Simulation summary

formula & symmetry & functional & remark & result \\
\hline
CsHf₂As₃O₁₂ & R-3c, no. 167 & r²SCAN shifted to the HSE06 gap & - & refractive index at long wavelengths 1.71; electronic permittivity 2.92; refractive index at 589 nm 1.73; birefringence at long wavelengths 0.034; birefringence at 589 nm 0.036; Abbe number 52 \\
Ga₃PdSr₂Ge₄ & P-4m2, no. 115 & r2SCAN & - & unscreened plasma energy of free electrons 4.43 eV; least unscreened plasma energy over polarisations 1.25 eV; lowest plasmon 13.51 eV; plasmonic quality −ε1/ε2 at 633 nm 0.02; sunlight absorbed by an opaque piece 38 %; daylight through a 10 nm film 24 % \\
K2Er2NpSe6 & C2/m & r²SCAN+rVV10 shifted to the HSE06 gap & 4f levels left out & calculated onset above band gap 0.31 eV; onset of direct absorption at 10 per μm 3.13 eV; direct absorption at 589 nm 0.00 per μm; efficiency of an ideal solar cell 0.5 μm thick by direct absorption 7.7 % \\
Ir₃TbB₂ & P6/mmm, no. 191 & r2SCAN & - & mean Bader charge (Tb) 1.71 e; mean Bader charge (Ir) -0.60 e; mean Bader charge (B) 0.04 e \\
SnGa₃Sc₄ & Pmm2, no. 25 & r2SCAN & - & absorption of a small sphere in water (400 to 700 nm) 18 μm²/μm³; absorption of a small sphere in water (700 to 1350 nm) 7.4 μm²/μm³ \\
SrMg3TiN4 & I41/a & r2SCAN & - & distance to the next valence band 0.00 eV \\
CrAg₂BaSe₄ & I222, no. 23 & r²SCAN+rVV10 & - & net moment 0.3 μB/atom \\
C₄H₈Cl₄NOP & P2₁/c, no. 14 & r²SCAN+rVV10 & - & mean Bader basin volume (C) 8.0 Å³; mean Bader basin volume (H) 6.0 Å³; mean Bader basin volume (P) 4.5 Å³; mean Bader basin volume (O) 18.5 Å³; mean Bader basin volume (N) 11.4 Å³; mean Bader basin volume (Cl) 29.2 Å³ \\
Al₄La₃Ge₄ & C2/m, no. 12 & r2SCAN & - & plasma frequency 2.99 eV; rms Fermi velocity 5.11 ×10⁵ m/s; resistivity times mean free path 30.3 ×10⁻¹⁶ Ω m²; lowest plasma frequency 2.44 eV; highest plasma frequency 3.27 eV; resistivity times mean free path along best axis 25.6 ×10⁻¹⁶ Ω m² \\
PuCa₅S₆ & C2/m, no. 12 & r2SCAN & - & magnetisation 0.24 T; spin polarisation at Fermi level 75 % \\
InAg₈ & I4/mmm, no. 139 & r2SCAN & - & interband ε2 (3 eV) 3.6; interband ε2 (5 eV) 3.6 \\
MoWSc & Imma, no. 74 & r2SCAN & - & electrons per atom (filled shells, Sc 3d) 1.7; band centre from the Fermi level (filled shells, Sc 3d) -1.23 eV; electrons per atom (filled shells, W 5d) 5.0; band centre from the Fermi level (filled shells, W 5d) -2.00 eV; electrons per atom (filled shells, Mo 4d) 5.4; band centre from the Fermi level (filled shells, Mo 4d) -2.03 eV \\
V₂BaO₅ & Pmmn, no. 59 & r²SCAN+U & - & mean Bader basin volume (Ba) 23.6 Å³; mean Bader basin volume (V) 8.0 Å³; mean Bader basin volume (O) 15.3 Å³ \\
Fe₁₃Ge₂ & P-1, no. 2 & r2SCAN & - & magnetisation 2.17 T; spin polarisation at Fermi level -32 % \\
GaNaF₄ & Pbcn, no. 60 & r2SCAN & - & mean Bader basin volume (Na) 8.3 Å³; mean Bader basin volume (Ga) 6.5 Å³; mean Bader basin volume (F) 14.6 Å³ \\
CrFe₂Br₈ & Cm, no. 8 & r²SCAN+U+rVV10 & - & energy of formation -0.7 eV/atom \\